Computed values

Compound, System, Functional, Remark, "Ionisation energy of occupied level 15, counted from the highest, degenerate levels grouped [eV]", "Ionisation energy of occupied level 16, counted from the highest, degenerate levels grouped [eV]", "Ionisation energy of occupied level 17, counted from the highest, degenerate levels grouped [eV]", "Ionisation energy of occupied level 18, counted from the highest, degenerate levels grouped [eV]", "Ionisation energy of occupied level 19, counted from the highest, degenerate levels grouped [eV]", "Ionisation energy of occupied level 20, counted from the highest, degenerate levels grouped [eV]"
gaseous Se(NEt2)(OH), name: (diethylamido)(hydroxo)selenium, G0W0@ωB97X-D3(BJ)//ωB97X-D3(BJ), not checked against measurements, 20.8, 21.8, 23.6, 24.6, 28.3, 30.9